First-principles data

crystal, symmetry, case, method, remark, result, experiment
LaGaTeO6, P-31c, -, r²SCAN, -, total (electronic + ionic) dielectric constant 14.4, -
La4NS3Cl3, P63mc, -, r²SCAN, -, dNN(La–N) 2.31 Å; dNN(La–S) 2.88 Å; dNN(La–Cl) 2.98 Å, -
LiSr2Si3, Fddd, holes, HSE06 + SOC, -, thermoelectric power (TEP) at 900 K with doping of 1e+18 per cubic centimetre -30 μV/K; thermoelectric power (TEP) at 900 K with doping of 1e+19 per cubic centimetre -27 μV/K; thermoelectric power (TEP) at 900 K with doping of 1e+20 per cubic centimetre 9 μV/K; thermoelectric power (TEP) at 900 K with doping of 1e+21 per cubic centimetre 68 μV/K, -
Sr3Ca5Te8, R-3m, temperature: 600 K, r2SCAN+rVV10, -, phonon frequency below which 50% of the heat is carried for a grain size of 100 nm 54 cm⁻¹; phonon frequency below which 90% of the heat is carried for a grain size of 100 nm 96 cm⁻¹, -
CaMg14CoO16, P4/mmm, -, r2SCAN+U, -, vib. free energy (50 K) 71 meV per atom; vib. free energy (100 K) 70 meV per atom; vib. free energy (200 K) 65 meV per atom; vib. free energy (298 K) 54 meV per atom; vib. free energy (600 K) -17 meV per atom; vib. free energy (1000 K) -167 meV per atom, -
CsAuS3, C2/c, -, r2SCAN+rVV10, without LO-TO splitting, highest optical phonon frequency at Γ 434 cm⁻¹, -
NaInO2, R-3m, -, r²SCAN, -, theoretical lowest direct bandgap 2.77 eV, band gap 3.9 eV (powder)
Ba3Si2As4, C2/c, temperature: 300 K, r2SCAN+rVV10, -, phonon frequency below which 50% of the heat is carried for a grain size of 100 nm 48 cm⁻¹; phonon frequency below which 90% of the heat is carried for a grain size of 100 nm 103 cm⁻¹, -
Te2SO7, Pmn21, -, r2SCAN+rVV10 and r2SCAN, -, maximum squared thickness-shear coupling factor 16.8 %; maximum effective transverse piezoelectric stress constant of a clamped thin film 1.31 C/m2; highest figure of merit for piezoelectric energy harvesting 9.2 GPa, -
18H-SiC, -, -, r²SCAN, -, maximum longitudinal piezoelectric modulus e 0.09 C/m2; max. longitudinal piezo coefficient d 0.2 pC/N; maximum shear piezoelectric charge constant 0.2 pC/N; hydrostatic piezoelectric strain coefficient (magnitude) 0.1 pC/N; longitudinal g_max 1.9 mV m/N; maximum thickness-mode electromechanical coupling coefficient k_t² 0.0 %, -
PtS4F, P-1, hole transport, r2SCAN + SOC, -, thermoelectric power (TEP) at 900 K with doping of 1e+18 per cubic centimetre 745 μV/K; thermoelectric power (TEP) at 900 K with doping of 1e+19 per cubic centimetre 547 μV/K; thermoelectric power (TEP) at 900 K with doping of 1e+20 per cubic centimetre 350 μV/K; thermoelectric power (TEP) at 900 K with doping of 1e+21 per cubic centimetre 165 μV/K, -
Ca4DyO(BO3)3, Cm, -, r²SCAN, -, ε∞ 3.03; lattice contribution to the permittivity ε_latt 7.17; real part of the refractive index 1.74; linear birefringence 0.037; reflectivity below the band gap 0.073; electronic polarizability volume 21.4 Å³ per formula unit, -
SrAg2SnSe2S2, C2, -, r2SCAN+rVV10 and r2SCAN, -, C11 59.2 GPa; C12 39.0 GPa; C13 25.6 GPa; C22 97.3 GPa; C23 33.6 GPa; C33 51.5 GPa, -
K2PtS2, Immm, at 600 K, r²SCAN, -, phonon thermal conductivity in the a direction inside one 100 nm grain 3.2 W/mK; κL along b in a single 100 nm grain 0.69 W/mK; grain-interior phonon thermal conductivity parallel to c at 100 nm grain size 0.72 W/mK, -
GaRhS3, Pnma, at 600 K, r²SCAN, -, phonon thermal conductivity in the a direction inside one 100 nm grain 2.3 W/mK; κL along b in a single 100 nm grain 13 W/mK; grain-interior phonon thermal conductivity parallel to c at 100 nm grain size 2.8 W/mK, -
BaZrGe2O7, C2, electron carriers, r2SCAN + SOC, -, thermoelectric power (TEP) at 600 K with doping of 1e+18 per cubic centimetre -498 μV/K; thermoelectric power (TEP) at 600 K with doping of 1e+19 per cubic centimetre -303 μV/K; thermoelectric power (TEP) at 600 K with doping of 1e+20 per cubic centimetre -130 μV/K; thermoelectric power (TEP) at 600 K with doping of 1e+21 per cubic centimetre -60 μV/K, -
RuSi2, Cmce, -, r²SCAN, -, maximum phonon wavenumber 477 cm⁻¹; first moment of the normalized phonon density of states 302 cm⁻¹; θD (from mean phonon frequency) 579 K; widest gap in the phonon density of states 0 cm⁻¹; zero-point energy 56.1 meV per atom; specific heat capacity at constant volume cV (T = 298 K) 0.396 J/(g K), -
ZrSe2S, P21/m, electron carriers, HSE06 + SOC, -, thermoelectric power (TEP) at 600 K with doping of 1e+18 per cubic centimetre -607 μV/K; thermoelectric power (TEP) at 600 K with doping of 1e+19 per cubic centimetre -410 μV/K; thermoelectric power (TEP) at 600 K with doping of 1e+20 per cubic centimetre -220 μV/K; thermoelectric power (TEP) at 600 K with doping of 1e+21 per cubic centimetre -87 μV/K, -
TaS5, P21/m, -, HSE06 + SOC, -, intrinsic Seebeck coefficient at 300 K -7 μV/K; intrinsic Seebeck coefficient at 600 K -12 μV/K; intrinsic Seebeck coefficient at 900 K -15 μV/K, -
TiNiIr, P63/mmc, -, PBEsol + SOC, -, temperature coefficient of resistance (TCR) at 300 K 0.37 % per K; ρ(77 K) 3.4 μΩ-cm; resistivity of a 8 nm nanowire along the most favorable of the three axes at 300 K 32 μΩ-cm; current-weighted electron mean free path at 300 K 5.3 nm; Drude scattering time τ at 300 K 13 fs; electronic thermal conductivity LσT at 300 K (Wiedemann–Franz) 29 W/mK, -
MnCO3, P2/c, -, r2SCAN+U and HSE06, -, highest polar LO phonon frequency 1609 cm⁻¹, -
Ba4MgSi2N6, Fddd, -, r²SCAN, -, dNN(Si–N) 1.74 Å; dNN(Mg–N) 2.17 Å; dNN(Ba–N) 2.64 Å, -
AuF4, Fdd2, -, r²SCAN, -, formation enthalpy -0.99 eV/atom, -
Ca4BiSbO, I4mm, -, r2SCAN+rVV10 and r2SCAN, -, maximum longitudinal piezoelectric modulus e 1.61 C/m2; max. longitudinal piezo coefficient d 26.9 pC/N; maximum shear piezoelectric charge constant 25.2 pC/N; hydrostatic piezoelectric strain coefficient (magnitude) 15.4 pC/N; longitudinal g_max 108 mV m/N; maximum thickness-mode electromechanical coupling coefficient k_t² 14.9 %, -